Calculated properties

| compound | space group | case | measured | functional | remark | result |
|---|---|---|---|---|---|---|
| reaction Cu(hfac)(vtms)* → Cu(CF3C(O)CC(CF3)O)(vtms)* + H* on Al-terminated θ-CuAl2(001) precovered with 21.9 Cu per nm² | - | 1.83 nm² cell, hfac: hexafluoroacetylacetonate, vtms: vinyltrimethylsilane, SiC5H12 | - | rev-vdW-DF2 | this method missed its lab check on clean surfaces' barriers; the surface itself rearranges; the layer rearranges into a lower form than its reference; it may split as it lands; counts from the reactant's rearranged layer; the top may be too high, as its layer is in a higher form than the reactant's; the layer is metastable | activation energy from the adsorbed reactant 1.71 eV |
| W(301) surface | Im-3m, no. 229 | non-reconstructed, misoriented from the (100) plane | W (Im-3m): mean surface energy 2.8 J/m² (crystal-vapor) | LDA on rescaled PBEsol geometries | not checked against measurements | γ_surf 4.19 J/m^2 |
| amorphous In-Ga-Zn-O (In:Ga:Zn = 1:4:1) | - | O atom (bonded to 2 Ga and 1 Zn; 3.21 Å from the defect) at interstitial H (charge +1; as a hydroxyl; nearest metals Ga at 2.3 Å, In at 2.8 Å, Ga at 3.0 Å, Zn at 3.1 Å and Ga at 3.2 Å) | - | LAK on r2SCAN geometries | such values missed their lab check; a learned potential made the glass; includes a lasting rearrangement of the glass | ¹⁷O NMR quadrupolar coupling parameter C_Q 5.55 MHz |
| nickel atom replacing molybdenum next to a missing sulfur atom in a free-standing 2H-MoS2 monolayer | - | - | - | r2SCAN+rVV10 + SOC | such values missed their lab check | (2−/−) double acceptor level above the valence band 2.45 eV; (2−/−) double acceptor level below the conduction band -0.72 eV; (-1/-2) charge transition level relative to the vacuum level -3.67 eV |
| thermal atomic layer deposition of Mo5Si3 on Si-terminated Mo5Si3(110) using Mo((CH3)3CN)2(N(CH3)2)2 followed by SiH3N(CH3)2 | - | doses: 10 Pa for 2 s then 100 Pa for 10 s, with 5 s purges | - | a mean-field microkinetic model on RPBE//rev-vdW-DF2 (worse than guessing on published processes) | this model missed its lab check; growth from the precursor alone may be false; the model has no sink for the precursor's carbon, so any that stays limits growth; no growth of Mo5Si3; that may be false, as this functional puts deposition too far uphill | net Mo atom uptake per ALD cycle at 100 °C 0.00 atoms/nm²; net Si atom uptake per ALD cycle at 100 °C 0.00 atoms/nm²; net Mo atom uptake per ALD cycle at 200 °C 0.00 atoms/nm²; net Si atom uptake per ALD cycle at 200 °C 0.00 atoms/nm²; net Mo atom uptake per ALD cycle at 300 °C 0.00 atoms/nm²; net Si atom uptake per ALD cycle at 300 °C 0.00 atoms/nm² |
| antiparallel bilayer of Bi2Se3 sliding from AbCaB CbAcB to AbCaB AcBaC stacking | - | stacking written from the bottom layer up, anion sites capitalized | - | r2SCAN+rVV10 | not checked against measurements | Frenkel-Kontorova shear soliton energy 0.854 eV/nm; E_DW (tensile wall, FK model) 1.417 eV/nm; Frenkel–Kontorova width of a tensile-type domain wall 6.07 nm |
| zinc-blende GaSb | F-43m | Ta on Ga's site, neutral, 2 unpaired electrons, 1e20 defects/cm³ | - | r2SCAN + T-matrix and Boltzmann transport | this method missed its lab check; leaves out scattering by the defect's spin or reorientation | reduction in lattice thermal conductivity at 300 K 48 %; excess thermal resistivity at 300 K 26 m K/kW |
| cubic diamond (C) | - | defect pair of a substitutional N atom and a substitutional Al atom, charge-state-specific ground-state geometry | - | HSE | - | P_min (q = +1, E_F at VBM), lowest principal value of the elastic dipole tensor P_ij (P > 0 for expansion) 22.2 eV; elastic dipole tensor, middle principal component, q = +1, E_F at VBM, positive if the defect expands the lattice 28.6 eV; elastic dipole tensor, max. principal value (q = +1, E_F at VBM, > 0 for expansion) 30.9 eV |
| OH-terminated amorphous HfO2 (6.7 OH nm⁻²) | - | C atom (bonded to 3 H and N; one of 6 alike) of intact adsorbed Al(NMe2)3, surface concentration Γ = 0.84 nm⁻² | - | HSE06 ΔSCF on r2SCAN+rVV10 geometries | its lab check passed, but had no case like this; one small patch, and a learned potential made the glass; at best metastable, as a reacted form is lower | C 1s BE (vs. E_vac of the adsorbate-free surface, one-point calibration to experiment) 290.01 eV |
| HfZrO4 | Pc, no. 7 | defect pair of a Si dopant on a Hf site and a Si dopant on a Hf site, polar orthorhombic phase, Hf and Zr in alternate (001) planes, charge -1, spin 1/2, about C1 symmetry, nucleus: Si with 5 O at 1.71 to 1.83 Å, part of the defect, 6.45 Å from the atom with the most spin | - | DD-PBE0 on HSE06 geometries | this charge is never the stable one | ∫(ρ↑ − ρ↓) dV over the atom's Voronoi cell 0.000 electrons |
| GaN | - | interstitial Ta, overall spin moment 1 μB when the defect charge is +2, 0 μB when it is +1, metastable arrangement when it is +1 | - | r²SCAN | the same atoms are lower as another defect; one charge would lose its carrier to a band; such values missed their lab check | reorganization energy in charge state +2, from the optimized geometry of charge state +1 0.54 eV |
| the reaction Ru(C2H5)Cp(CO)2* → RuCp(CO)2* + C2H5* on Ru(10-15) | - | - | - | harmonic transition-state theory on r2SCAN+rVV10//rev-vdW-DF2 | the same calculation in rev-vdW-DF2 missed its lab check on barriers; an adsorbate's ring lies on the surface, and has nearly left its metal | log10 of the reverse rate coefficient in s⁻¹ per surface site at 300 °C, for unit coverages of the reacting species -15.1 |
| transition state for diffusion of N into the stepped Ir(211) surface | - | 5.5 nitrogen atoms per square nanometre adsorbed (4 per cell), the most weakly bound one between its most stable site up to 2.15 Å deep and its most stable site 2.15 to 4.3 Å deep, the others staying on the surface | - | rev-vdW-DF2 | - | maximal host-lattice displacement u_max produced jointly by all N atoms in the cell 0.57 Å; lattice distortion energy of the host per cell, induced by all N atoms together 3.34 eV |
| hydroxylated α-cristobalite SiO2(101) with 4.9 single silanols per nm² | - | reaction O-Hf(MeCp)2(OMe)* + NH3 → O-Hf(MeCp)2(NH2)* + MeOH (co-reactant's ligand exchange; following O-H* + Hf(MeCp)2Me(OMe) → O-Hf(MeCp)2(OMe)* + CH4; the grafted Hf is bonded to one O of the surface), 1.63 nm² surface cell | - | RPBE//r2SCAN+rVV10 | r2SCAN+rVV10 missed its lab check on barriers; a higher saddle may lie on the way; a lower path may exist | E_a,rev (largest minimum-to-saddle rise) 1.19 eV |
| Ni2Al3 | P-3m1, no. 164 | Sc dopant on a Ni site | - | r²SCAN | - | q_Bader(Sc) 1.24 e; μ(Sc) 0 μ_B; defect relaxation volume 18.2 Å^3; shortest Sc-Al interatomic distance 2.61 Å; shortest Sc-Ni interatomic distance 2.68 Å |
| amorphous In-Ga oxide (In:Ga = 2:1) | - | In atom (bonded to 5 O; to 6 O without the defect; 2.65 Å from the defect) at an O vacancy (charge +2; the missing O was bonded to 2 In and 1 Ga; nearest metals Ga at 2.6 Å, In at 2.6 Å, In at 2.8 Å, In at 3.2 Å and In at 3.4 Å) | - | r²SCAN | not checked against measurements; a learned potential made the glass; includes a lasting rearrangement of the glass; without the cell's charged background, about 0.2 eV higher per unit of positive charge; with the core hole its sign may differ | In 1s BE shift (initial state only) vs. mean In BE of the defect-free film 0.33 eV; In 1s BE shift (initial state only, same atom, defective minus pristine) 0.26 eV |